a single Cu adatom at an A step (with a square microfacet) of Cu(111) by RPBE => E(step foot) − E(terrace) -0.481 eV